Relaxed structures from a DFT study of Al on Ge's site next to N on O's site in GeO2 (P3121)

They can include metastable forms and reference structures, such as a clean host or a free molecule. Learned potentials proposed many of the starting structures, and made any amorphous part.

A periodic cell (AlGe41NO83, charge +1, net moment 1 μB), relaxed in HSE06:
126
Lattice="-2.533 4.3873 -11.3955 12.6649 -4.3873 0 -10.1319 -8.7745 0" pbc="T T T"
Ge 1.363 -6.37 -11.361
Ge -3.8 -6.338 -11.342
Ge 1.371 2.366 -11.347
O -1.511 -0.481 -11.022
O -9.45 -4.872 -10.917
O -4.419 -4.787 -10.881
O 0.702 -4.845 -10.867
O 3.184 -0.468 -10.9
O -6.824 -0.373 -10.852
O 8.255 -0.132 -10.884
O -2.978 1.684 -10.667
O -1.273 -3.09 -10.057
O -6.401 -3.016 -10.076
O 1.366 -7.407 -9.97
O 3.803 -3.026 -10.017
O -3.899 -7.345 -9.923
O 1.333 1.37 -9.923
Ge -2.449 0.129 -9.725
Ge -0.246 -4.374 -9.477
Ge -10.268 -4.322 -9.477
Ge -5.33 -4.256 -9.492
Ge 4.854 -4.304 -9.485
Ge 2.33 0.018 -9.46
Ge 7.318 0.129 -9.473
O -3.691 -0.952 -9.147
O -1.248 -5.671 -8.915
O -11.291 -5.587 -8.885
O 3.824 -5.6 -8.946
O 6.392 -1.25 -8.945
O 1.283 -1.238 -8.875
O -6.303 -5.526 -8.812
O -4.232 -3.629 -8.296
O -1.685 0.593 -8.258
O -9.196 -3.892 -8.188
O 3.422 0.486 -8.191
O -1.793 -8.277 -8.108
O 0.751 -3.891 -8.138
O 5.848 -3.84 -8.132
Ge -3.644 -2.085 -7.774
Ge -6.157 -6.755 -7.584
Ge -1.124 -6.773 -7.567
Ge 3.986 -6.719 -7.622
Ge 1.386 -2.379 -7.563
Ge 6.429 -2.303 -7.554
Ge -1.059 2.068 -7.57
O -2.024 -2.353 -7.187
O 0.519 -7.055 -7.071
O -4.514 -6.998 -7.078
O -7.025 -2.519 -7.137
O 3.016 -2.655 -7.034
O 8.059 -2.593 -6.989
O 0.528 1.663 -7.003
O -4.537 -1.535 -6.379
O 0.52 -10.545 -6.227
O -7.061 -6.306 -6.156
O -1.995 -6.152 -6.188
O 3.065 -6.207 -6.234
O 0.504 -1.805 -6.168
O 5.489 -1.704 -6.206
Ge 6.535 -6.299 -5.775
Ge 1.43 -6.467 -5.707
Ge -3.64 -6.416 -5.689
Ge -1.158 -2.01 -5.716
Ge 9.017 -1.973 -5.674
Ge -8.696 -6.537 -5.626
Ge 3.879 -2.063 -5.639
O 3.326 -9.375 -5.162
O -4.286 -4.884 -5.188
O 0.803 -4.943 -5.157
O 5.886 -4.81 -5.159
O -1.727 -9.225 -5.117
O 3.122 -0.635 -5.004
O -1.677 -0.503 -4.994
O -1.308 -3.222 -4.475
O -6.249 -3.062 -4.469
O 1.32 -7.591 -4.373
O -3.798 -7.522 -4.351
O 3.802 -3.184 -4.309
O 9.03 -3.003 -4.253
O -8.898 -7.588 -4.242
Ge -0.267 -4.478 -3.87
Ge -5.33 -4.414 -3.884
Ge 2.329 -8.892 -3.83
Ge -2.776 -8.809 -3.786
Ge 4.861 -4.462 -3.798
Ge 9.862 -4.431 -3.767
Ge 2.216 -0.112 -3.616
O 1.306 -10.198 -3.253
O -1.289 -5.756 -3.291
O 3.872 -5.809 -3.315
O -6.385 -5.68 -3.324
O 8.649 -5.587 -3.348
O 6.359 -1.368 -3.281
O 1.135 -1.247 -2.797
O 3.322 -8.446 -2.47
O 0.73 -4.033 -2.498
O -4.387 -3.928 -2.499
O -6.819 -8.319 -2.392
O -1.835 -8.344 -2.396
O 5.801 -3.976 -2.412
O 10.873 -4.038 -2.243
Ge 3.961 -6.907 -1.969
Ge -3.871 -2.354 -2.015
Ge -1.202 -6.805 -1.901
Ge -6.258 -6.736 -1.94
Ge 6.413 -2.432 -1.901
Ge 1.317 -11.126 -1.799
Ge 1.303 -2.619 -1.701
O -2.205 -2.317 -1.623
O 0.443 -7.075 -1.395
O 5.581 -7.103 -1.388
O -4.619 -6.901 -1.395
O 8.028 -2.668 -1.299
O 2.891 -11.528 -1.19
O 2.937 -2.805 -1.186
Al -1.469 -0.968 -0.888
O 3.067 -6.314 -0.605
O -7.19 -6.092 -0.613
O -2.073 -6.114 -0.558
O 7.995 -6.102 -0.604
O 5.493 -1.761 -0.578
O 0.354 -10.438 -0.547
N 0.036 -2.095 -0.34
Ge 1.432 -6.504 -0.092
Ge 6.386 -6.376 -0.018
Ge -3.724 -6.303 -0.027

A periodic cell (AlGe41NO83, net moment 2 μB), relaxed in HSE06:
126
Lattice="-2.533 4.3873 -11.3955 12.6649 -4.3873 0 -10.1319 -8.7745 0" pbc="T T T"
Ge -3.69 -6.379 -11.392
Ge -1.151 -2.016 -11.369
Ge 3.848 -1.998 -11.382
Al -3.418 2.533 -11.165
O -9.317 -4.854 -10.859
O -4.304 -4.838 -10.865
O -6.848 -0.46 -10.87
O 0.778 -4.879 -10.842
O -1.73 -0.489 -10.806
O 3.252 -0.465 -10.845
O 8.428 -0.398 -10.775
O 1.289 -7.514 -10.051
O -3.802 -7.45 -10.026
O -6.3 -3.078 -10.033
O -1.241 -3.123 -10.027
O 3.808 -3.094 -10.035
O -3.685 1.3 -10.006
O 1.275 1.31 -10.035
Ge -10.336 -4.413 -9.517
Ge -5.283 -4.384 -9.497
Ge -0.211 -4.41 -9.487
Ge 4.845 -4.385 -9.499
Ge -2.736 -0.008 -9.459
Ge 2.282 0.011 -9.476
Ge 7.38 0.037 -9.491
O -6.317 -5.672 -8.954
O 3.822 -5.681 -8.955
O 6.334 -1.264 -8.972
O -1.233 3.061 -8.983
O -1.239 -5.7 -8.944
O -3.745 -1.327 -8.931
O 1.267 -1.289 -8.933
O 5.847 -3.907 -8.16
O -1.836 -8.286 -8.068
O -9.372 -3.928 -8.147
O -4.293 -3.94 -8.133
O 0.781 -3.931 -8.135
O -1.726 0.43 -8.095
O 3.289 0.478 -8.134
Ge -6.222 -6.764 -7.599
Ge -1.171 -6.767 -7.569
Ge 3.902 -6.781 -7.606
Ge -3.68 -2.411 -7.577
Ge 1.374 -2.393 -7.588
Ge 6.451 -2.362 -7.631
Ge -1.145 1.988 -7.604
O -4.591 -7.015 -7.055
O -7.13 -2.635 -7.063
O 3.013 -2.621 -7.058
O 8.083 -2.595 -7.078
O 0.492 1.775 -7.059
O 0.465 -7.012 -7.037
O -2.063 -2.674 -6.992
O 0.485 -10.507 -6.267
O 5.56 -1.767 -6.255
O 3.008 -6.16 -6.245
O -7.113 -6.133 -6.238
O -2.06 -6.109 -6.221
O -4.597 -1.781 -6.234
O 0.477 -1.779 -6.226
Ge -8.746 -6.387 -5.697
Ge -3.694 -6.388 -5.702
Ge 1.378 -6.391 -5.691
Ge 6.429 -6.393 -5.708
Ge -1.15 -2.007 -5.667
Ge 3.928 -1.996 -5.712
Ge 8.979 -1.956 -5.732
O -1.755 -9.205 -5.157
O -4.324 -4.857 -5.167
O 5.824 -4.861 -5.161
O -1.758 -0.46 -5.155
O 3.34 -0.449 -5.179
O 3.302 -9.245 -5.149
O 0.786 -4.848 -5.145
O -8.831 -7.491 -4.352
O 3.832 -3.083 -4.352
O 8.887 -3.048 -4.373
O -3.781 -7.467 -4.336
O 1.283 -7.482 -4.335
O -6.338 -3.093 -4.344
O -1.212 -3.058 -4.27
Ge -2.75 -8.759 -3.797
Ge 2.301 -8.787 -3.8
Ge -5.33 -4.407 -3.827
Ge -0.175 -4.373 -3.774
Ge 4.846 -4.379 -3.8
Ge 9.902 -4.339 -3.831
Ge 2.337 -0.009 -3.823
O 1.283 -10.089 -3.261
O 8.84 -5.634 -3.325
O 1.353 -1.338 -3.308
O 6.364 -1.284 -3.254
O -6.334 -5.694 -3.249
O 3.813 -5.666 -3.249
O -1.223 -5.65 -3.23
O -6.818 -8.322 -2.453
O -4.319 -3.904 -2.482
O 5.864 -3.92 -2.461
O -1.761 -8.288 -2.443
O 3.289 -8.311 -2.447
O 0.793 -3.904 -2.409
O 10.866 -3.924 -2.442
Ge -3.846 -2.324 -1.978
Ge 1.366 -11.168 -1.891
Ge -6.224 -6.791 -1.896
Ge -1.146 -6.761 -1.889
Ge 3.89 -6.775 -1.906
Ge 1.454 -2.366 -1.897
Ge 6.464 -2.384 -1.905
O 3.002 -11.409 -1.364
O -4.586 -7.01 -1.358
O 5.523 -7.024 -1.36
O 3.105 -2.639 -1.399
O 8.101 -2.62 -1.371
O 0.478 -7.018 -1.334
N -2.135 -2.419 -1.193
O -2.065 -6.113 -0.556
O 7.996 -6.101 -0.585
O 0.605 -1.692 -0.577
O 0.477 -10.522 -0.542
O -7.127 -6.17 -0.544
O 3.013 -6.17 -0.532
O 5.59 -1.776 -0.525
Ge 3.904 -10.802 -0.002
Ge -3.69 -6.384 0
Ge 3.944 -2.007 -0.01

A periodic cell (AlGe41NO83, charge -1, net moment 1 μB), relaxed in HSE06:
126
Lattice="-2.533 4.3873 -11.3955 12.6649 -4.3873 0 -10.1319 -8.7745 0" pbc="T T T"
Ge -3.684 -6.393 -11.381
Ge -1.161 -1.994 -11.372
Al -3.59 2.454 -11.356
O -4.298 -4.848 -10.859
O -6.842 -0.471 -10.851
O 3.302 -0.465 -10.873
O -9.321 -4.852 -10.837
O 0.772 -4.872 -10.846
O -1.75 -0.472 -10.815
O 8.418 -0.408 -10.827
O 3.816 -3.081 -10.058
O -3.783 -7.452 -10.011
O 1.297 -7.492 -10.04
O -6.32 -3.097 -10.046
O -1.241 -3.109 -10.034
O -3.741 1.337 -10.023
O 1.297 1.297 -10.047
Ge -10.347 -4.405 -9.503
Ge -5.285 -4.384 -9.501
Ge -0.215 -4.398 -9.491
Ge 4.839 -4.367 -9.5
Ge -2.783 0.042 -9.493
Ge 2.322 0 -9.514
Ge 7.413 0.013 -9.525
O -6.312 -5.675 -8.952
O -3.772 -1.298 -8.952
O 1.301 -1.296 -8.967
O 6.344 -1.254 -8.955
O -1.242 -5.684 -8.94
O 3.803 -5.652 -8.949
O -1.229 3.084 -8.938
O 3.305 0.47 -8.151
O -1.815 -8.292 -8.092
O -9.367 -3.907 -8.145
O -4.302 -3.917 -8.141
O 0.782 -3.919 -8.143
O 5.831 -3.895 -8.149
O -1.757 0.442 -8.121
Ge -6.223 -6.77 -7.601
Ge -1.174 -6.771 -7.578
Ge 3.893 -6.756 -7.604
Ge -3.686 -2.381 -7.601
Ge 1.384 -2.38 -7.607
Ge 6.456 -2.357 -7.624
Ge -1.16 1.979 -7.593
O -7.131 -2.596 -7.077
O 3.016 -2.618 -7.058
O -4.598 -7.002 -7.038
O 0.463 -7.002 -7.037
O -2.061 -2.643 -7.04
O 8.075 -2.623 -7.05
O 0.476 1.75 -7.044
O -7.131 -6.144 -6.251
O 5.557 -1.755 -6.251
O 0.477 -1.742 -6.265
O -2.067 -6.118 -6.229
O 2.998 -6.147 -6.238
O -4.595 -1.772 -6.241
O 10.61 -1.765 -6.238
Ge -8.757 -6.397 -5.693
Ge -3.697 -6.373 -5.686
Ge 1.364 -6.376 -5.684
Ge 6.433 -6.389 -5.708
Ge -1.149 -1.996 -5.703
Ge 3.926 -1.992 -5.709
Ge 8.976 -2.004 -5.697
O -1.766 -0.463 -5.164
O 3.323 -0.455 -5.166
O 3.297 -9.252 -5.146
O -1.749 -9.242 -5.14
O 5.836 -4.856 -5.149
O -4.314 -4.847 -5.136
O 0.762 -4.846 -5.138
O -6.366 -3.117 -4.378
O 3.835 -3.086 -4.357
O -8.834 -7.491 -4.34
O -3.775 -7.478 -4.34
O 1.282 -7.484 -4.339
O -1.218 -3.073 -4.341
O 8.879 -3.102 -4.347
Ge -2.745 -8.766 -3.793
Ge 2.302 -8.781 -3.795
Ge -5.327 -4.382 -3.792
Ge -0.195 -4.351 -3.755
Ge 4.847 -4.379 -3.796
Ge 9.897 -4.406 -3.805
Ge 2.322 -0.017 -3.805
O 1.282 -10.077 -3.251
O -6.341 -5.701 -3.275
O 3.815 -5.667 -3.25
O 8.884 -5.706 -3.273
O 1.326 -1.331 -3.287
O -1.221 -5.662 -3.244
O 6.363 -1.284 -3.245
O 0.865 -3.922 -2.452
O 10.895 -3.928 -2.457
O -6.823 -8.318 -2.447
O -1.758 -8.286 -2.442
O 3.29 -8.299 -2.445
O -4.399 -3.909 -2.415
O 5.847 -3.911 -2.448
Ge 1.366 -11.176 -1.896
Ge -6.23 -6.776 -1.909
Ge -1.151 -6.751 -1.89
Ge 3.895 -6.764 -1.897
Ge -3.625 -2.417 -1.898
Ge 1.405 -2.364 -1.864
Ge 6.458 -2.382 -1.893
O 3.007 -11.397 -1.367
O -4.596 -7.007 -1.362
O 5.524 -7.017 -1.362
N -1.937 -2.723 -1.403
O 3.079 -2.613 -1.397
O 8.093 -2.619 -1.357
O 0.473 -7.011 -1.333
O 8.07 -6.141 -0.581
O -4.556 -10.536 -0.526
O 0.475 -10.524 -0.549
O -7.129 -6.16 -0.55
O 3.003 -6.151 -0.535
O -2.066 -6.147 -0.538
O 0.575 -1.705 -0.535
Ge 3.904 -10.795 -0.002
Ge -3.699 -6.387 -0.002
Ge 6.457 -6.385 -0.03
Ge 3.927 -2.001 -0.012

A periodic cell (AlGe41NO83, charge +1, net moment 1 μB), relaxed in DD-r2SCAN (33.9% exact exchange):
126
Lattice="-2.4979 4.3265 -11.2657 12.4895 -4.3265 0 -9.9916 -8.653 0" pbc="T T T"
Ge 1.334 -6.253 -11.229
Ge -3.752 -6.22 -11.208
Ge 1.345 2.361 -11.212
O -1.506 -0.441 -10.904
O -9.336 -4.772 -10.791
O -4.383 -4.69 -10.759
O 3.127 -0.426 -10.777
O 8.12 -0.1 -10.765
O 0.668 -4.747 -10.746
O -6.748 -0.332 -10.738
O -2.966 1.678 -10.516
O -1.282 -3.015 -9.932
O 3.73 -2.95 -9.895
O -6.332 -2.936 -9.949
O 1.321 -7.276 -9.848
O -3.861 -7.214 -9.801
O 1.291 1.378 -9.798
Ge -2.44 0.154 -9.613
Ge -0.275 -4.298 -9.365
Ge -10.15 -4.243 -9.36
Ge -5.285 -4.178 -9.376
Ge 4.762 -4.226 -9.377
Ge 7.194 0.14 -9.36
Ge 2.273 0.032 -9.346
O -3.661 -0.926 -9.042
O 3.757 -5.523 -8.854
O -1.253 -5.597 -8.818
O -11.144 -5.512 -8.782
O 1.247 -1.225 -8.776
O 6.275 -1.227 -8.842
O -6.234 -5.45 -8.712
O -4.194 -3.57 -8.19
O -1.665 0.578 -8.156
O -9.085 -3.833 -8.081
O 3.356 0.478 -8.083
O -1.779 -8.168 -8.007
O 0.717 -3.839 -8.034
O 5.745 -3.785 -8.028
Ge -3.594 -2.044 -7.686
Ge -6.068 -6.661 -7.492
Ge -1.105 -6.681 -7.479
Ge 3.939 -6.618 -7.533
Ge 1.363 -2.348 -7.47
Ge 6.332 -2.266 -7.462
Ge -1.037 2.035 -7.477
O -6.911 -2.467 -7.057
O -1.987 -2.307 -7.112
O -4.435 -6.888 -7.001
O 0.528 -6.941 -6.997
O 2.98 -2.61 -6.951
O 7.954 -2.535 -6.921
O 0.538 1.649 -6.917
O -4.457 -1.494 -6.291
O 3.039 -6.091 -6.157
O 0.524 -10.387 -6.144
O -6.944 -6.21 -6.069
O -1.952 -6.056 -6.106
O 0.504 -1.77 -6.082
O 5.416 -1.665 -6.12
Ge 6.45 -6.182 -5.701
Ge -3.585 -6.303 -5.618
Ge 1.416 -6.341 -5.643
Ge -1.148 -1.955 -5.648
Ge 3.818 -2.012 -5.564
Ge 8.89 -1.916 -5.611
Ge -8.568 -6.424 -5.549
O 3.275 -9.216 -5.106
O -1.725 -9.066 -5.065
O -4.241 -4.791 -5.131
O 0.774 -4.839 -5.103
O 5.787 -4.714 -5.1
O 3.05 -0.605 -4.94
O -1.672 -0.464 -4.943
O -1.318 -3.153 -4.417
O -6.177 -2.991 -4.405
O -3.766 -7.392 -4.29
O 1.294 -7.446 -4.318
O -8.793 -7.453 -4.172
O 3.727 -3.117 -4.242
O 8.87 -2.937 -4.205
Ge 2.278 -8.749 -3.79
Ge -0.298 -4.408 -3.828
Ge -5.278 -4.342 -3.835
Ge -2.765 -8.679 -3.739
Ge 4.768 -4.393 -3.748
Ge 9.701 -4.346 -3.723
Ge 2.151 -0.104 -3.559
O -1.293 -5.691 -3.264
O 3.798 -5.736 -3.278
O -6.318 -5.601 -3.285
O 8.523 -5.513 -3.304
O 1.26 -10.04 -3.229
O 6.25 -1.357 -3.245
O 1.087 -1.235 -2.749
O 0.681 -3.986 -2.454
O -4.336 -3.879 -2.461
O 3.261 -8.337 -2.43
O -1.827 -8.24 -2.359
O 5.703 -3.931 -2.371
O -6.745 -8.209 -2.348
O 10.703 -3.959 -2.223
Ge -3.809 -2.326 -1.982
Ge 3.907 -6.817 -1.939
Ge -1.188 -6.718 -1.878
Ge -6.176 -6.644 -1.912
Ge 6.322 -2.405 -1.873
Ge 1.288 -10.95 -1.784
Ge 1.269 -2.597 -1.666
O -2.152 -2.281 -1.614
O 0.446 -6.968 -1.384
O 5.518 -6.988 -1.376
O -4.549 -6.795 -1.381
O 7.926 -2.622 -1.285
O 2.849 -11.348 -1.184
O 2.893 -2.749 -1.17
Al -1.441 -0.928 -0.883
O 3.034 -6.216 -0.585
O -7.086 -5.995 -0.594
O 7.9 -6.002 -0.585
O 5.422 -1.728 -0.56
O 0.352 -10.264 -0.532
O -2.036 -6.017 -0.547
N 0.038 -2.051 -0.307
Ge 1.41 -6.386 -0.087
Ge 6.299 -6.254 -0.016
Ge -3.674 -6.185 -0.025

A periodic cell (AlGe41NO83, net moment 2 μB), relaxed in DD-r2SCAN (33.9% exact exchange):
126
Lattice="-2.4979 4.3265 -11.2657 12.4895 -4.3265 0 -9.9916 -8.653 0" pbc="T T T"
Ge -3.631 -6.274 -11.261
Ge 3.806 -1.955 -11.253
Ge -1.127 -1.973 -11.238
Al -3.357 2.524 -11.032
O -6.765 -0.437 -10.755
O -9.191 -4.768 -10.743
O -4.255 -4.752 -10.749
O 0.757 -4.794 -10.726
O -1.718 -0.463 -10.692
O 3.199 -0.44 -10.728
O 8.305 -0.361 -10.664
O 1.264 -7.393 -9.929
O -3.762 -7.327 -9.904
O -1.236 -3.062 -9.904
O -6.226 -3.018 -9.913
O 3.741 -3.035 -9.915
O -3.657 1.303 -9.884
O 1.245 1.307 -9.916
Ge -10.207 -4.352 -9.411
Ge -5.229 -4.322 -9.39
Ge -0.226 -4.349 -9.379
Ge 4.758 -4.323 -9.391
Ge -2.721 -0.003 -9.355
Ge 2.232 0.012 -9.369
Ge 7.262 0.04 -9.385
O -6.242 -5.607 -8.859
O 3.756 -5.617 -8.86
O 6.237 -1.261 -8.881
O -1.229 3.007 -8.888
O -1.233 -5.638 -8.849
O -3.707 -1.322 -8.84
O 1.238 -1.288 -8.839
O 5.756 -3.868 -8.061
O -1.819 -8.19 -7.969
O -9.25 -3.892 -8.048
O -4.244 -3.901 -8.035
O 0.759 -3.894 -8.034
O -1.717 0.411 -8
O 3.232 0.456 -8.036
Ge -6.13 -6.683 -7.513
Ge -1.148 -6.688 -7.483
Ge 3.855 -6.702 -7.52
Ge -3.622 -2.39 -7.493
Ge 1.361 -2.373 -7.501
Ge 6.369 -2.341 -7.547
Ge -1.124 1.949 -7.519
O -4.511 -6.919 -6.981
O 0.477 -6.915 -6.962
O -7.011 -2.598 -6.992
O 2.989 -2.586 -6.985
O 7.989 -2.558 -7.004
O 0.5 1.749 -6.988
O -2.016 -2.635 -6.921
O 0.496 -10.358 -6.189
O 2.986 -6.075 -6.166
O -6.999 -6.047 -6.161
O -4.515 -1.753 -6.158
O 5.5 -1.737 -6.181
O -2.014 -6.022 -6.144
O 0.488 -1.75 -6.148
Ge 8.86 -1.91 -5.667
Ge -8.62 -6.285 -5.634
Ge -3.637 -6.284 -5.638
Ge 1.367 -6.288 -5.625
Ge 6.347 -6.288 -5.644
Ge -1.128 -1.963 -5.603
Ge 3.881 -1.953 -5.648
O -1.74 -9.055 -5.106
O 3.245 -9.1 -5.097
O -4.274 -4.77 -5.118
O 0.771 -4.761 -5.091
O 5.732 -4.776 -5.11
O -1.747 -0.436 -5.103
O 3.281 -0.426 -5.127
O -8.723 -7.372 -4.297
O 1.254 -7.362 -4.277
O -3.741 -7.344 -4.279
O -6.264 -3.034 -4.29
O 3.77 -3.022 -4.296
O 8.751 -2.984 -4.316
O -1.208 -3 -4.215
Ge 2.251 -8.665 -3.755
Ge -2.73 -8.635 -3.754
Ge -5.276 -4.346 -3.786
Ge 4.763 -4.317 -3.756
Ge 9.743 -4.276 -3.788
Ge 2.285 -0.009 -3.78
Ge -0.188 -4.311 -3.732
O 8.698 -5.564 -3.293
O 1.318 -1.334 -3.274
O 1.254 -9.966 -3.229
O -6.258 -5.632 -3.223
O -1.215 -5.588 -3.202
O 3.747 -5.6 -3.217
O 6.265 -1.28 -3.224
O -6.735 -8.224 -2.419
O -1.747 -8.188 -2.407
O 3.236 -8.212 -2.412
O -4.273 -3.865 -2.449
O 0.765 -3.86 -2.369
O 5.777 -3.883 -2.427
O 10.704 -3.887 -2.408
Ge -3.787 -2.304 -1.956
Ge 1.352 -11.029 -1.868
Ge -6.132 -6.71 -1.876
Ge -1.122 -6.68 -1.867
Ge 3.844 -6.693 -1.884
Ge 6.384 -2.365 -1.884
Ge 1.443 -2.345 -1.872
O 2.978 -11.254 -1.355
O -4.506 -6.913 -1.351
O 5.468 -6.922 -1.354
O 3.084 -2.605 -1.393
O 8.009 -2.584 -1.362
O 0.49 -6.92 -1.325
N -2.071 -2.394 -1.211
O 7.91 -6.019 -0.567
O -4.459 -10.403 -0.514
O 0.488 -10.371 -0.529
O -7.011 -6.081 -0.533
O 2.99 -6.083 -0.517
O -2.02 -6.025 -0.544
O 0.634 -1.662 -0.549
Ge 3.857 -10.637 -0.003
Ge -3.633 -6.281 -0.001
Ge 3.899 -1.965 -0.012

A periodic cell (AlGe41NO83, charge -1, net moment 1 μB), relaxed in DD-r2SCAN (33.9% exact exchange):
126
Lattice="-2.4979 4.3265 -11.2657 12.4895 -4.3265 0 -9.9916 -8.653 0" pbc="T T T"
Ge -3.624 -6.293 -11.249
Ge -1.139 -1.953 -11.241
Al -3.527 2.435 -11.226
O 3.251 -0.444 -10.757
O -9.197 -4.769 -10.719
O -4.246 -4.767 -10.739
O 0.752 -4.79 -10.728
O -6.758 -0.451 -10.733
O -1.741 -0.448 -10.701
O 8.294 -0.378 -10.721
O 1.27 -7.375 -9.917
O -3.741 -7.338 -9.888
O -1.235 -3.051 -9.91
O -6.245 -3.043 -9.924
O 3.753 -3.024 -9.936
O -3.711 1.338 -9.894
O 1.27 1.291 -9.927
Ge -10.219 -4.347 -9.394
Ge -5.23 -4.327 -9.391
Ge -0.23 -4.339 -9.382
Ge 4.755 -4.309 -9.39
Ge -2.765 0.042 -9.386
Ge 2.275 -0.003 -9.407
Ge 7.296 0.008 -9.419
O -6.237 -5.615 -8.855
O 3.739 -5.592 -8.851
O -3.734 -1.296 -8.858
O 1.273 -1.298 -8.875
O 6.25 -1.259 -8.864
O -1.237 -5.624 -8.845
O -1.222 3.023 -8.84
O 3.25 0.443 -8.051
O -1.793 -8.201 -7.997
O -9.246 -3.873 -8.044
O -4.252 -3.881 -8.04
O 0.761 -3.884 -8.041
O 5.741 -3.861 -8.047
O -1.745 0.417 -8.023
Ge -6.13 -6.695 -7.513
Ge -1.15 -6.697 -7.493
Ge 3.847 -6.68 -7.515
Ge -3.627 -2.362 -7.515
Ge 1.374 -2.363 -7.521
Ge 6.376 -2.341 -7.538
Ge -1.137 1.935 -7.504
O -4.517 -6.909 -6.963
O 0.475 -6.909 -6.963
O -7.014 -2.564 -7.001
O -2.013 -2.607 -6.97
O 2.993 -2.586 -6.985
O 7.981 -2.593 -6.972
O 0.487 1.719 -6.969
O -7.015 -6.063 -6.17
O 2.975 -6.064 -6.158
O -2.02 -6.04 -6.151
O -4.512 -1.746 -6.163
O 0.49 -1.716 -6.189
O 5.498 -1.727 -6.176
O 10.482 -1.746 -6.156
Ge -8.63 -6.299 -5.626
Ge -3.639 -6.274 -5.62
Ge 1.352 -6.276 -5.617
Ge 6.353 -6.288 -5.642
Ge -1.124 -1.955 -5.64
Ge 3.88 -1.952 -5.645
Ge 8.86 -1.967 -5.628
O -1.734 -9.1 -5.086
O 3.241 -9.111 -5.092
O -4.263 -4.765 -5.083
O 0.743 -4.764 -5.084
O 5.746 -4.773 -5.097
O -1.753 -0.442 -5.113
O 3.264 -0.436 -5.113
O -8.726 -7.376 -4.282
O -3.734 -7.361 -4.281
O 1.251 -7.368 -4.281
O -6.286 -3.056 -4.318
O -1.209 -3.015 -4.286
O 3.773 -3.027 -4.3
O 8.744 -3.048 -4.286
Ge 4.764 -4.32 -3.751
Ge 9.743 -4.35 -3.761
Ge 2.271 -0.021 -3.759
Ge 2.251 -8.663 -3.75
Ge -2.724 -8.647 -3.748
Ge -5.269 -4.323 -3.747
Ge -0.209 -4.29 -3.709
O 1.253 -9.958 -3.218
O 8.753 -5.651 -3.24
O -6.264 -5.639 -3.244
O -1.216 -5.599 -3.211
O 3.75 -5.605 -3.219
O 1.293 -1.33 -3.249
O 6.265 -1.286 -3.213
O -6.738 -8.222 -2.411
O -1.743 -8.19 -2.406
O 3.233 -8.203 -2.408
O -4.343 -3.878 -2.377
O 0.849 -3.89 -2.415
O 5.759 -3.878 -2.412
O 10.736 -3.896 -2.422
Ge 1.354 -11.041 -1.871
Ge -6.136 -6.698 -1.887
Ge -1.127 -6.673 -1.868
Ge 3.847 -6.685 -1.874
Ge -3.565 -2.404 -1.875
Ge 6.378 -2.367 -1.87
Ge 1.397 -2.35 -1.839
O 2.984 -11.244 -1.356
O -4.514 -6.914 -1.353
O 5.465 -6.922 -1.354
N -1.883 -2.697 -1.399
O 3.06 -2.581 -1.388
O 0.486 -6.917 -1.324
O 8.001 -2.588 -1.346
O 7.98 -6.061 -0.567
O -4.472 -10.391 -0.511
O 0.488 -10.379 -0.534
O -7.012 -6.074 -0.536
O -2.019 -6.064 -0.523
O 2.979 -6.065 -0.52
O 0.6 -1.684 -0.508
Ge 3.858 -10.633 -0.001
Ge -3.641 -6.288 -0.001
Ge 6.376 -6.286 -0.03
Ge 3.883 -1.961 -0.011
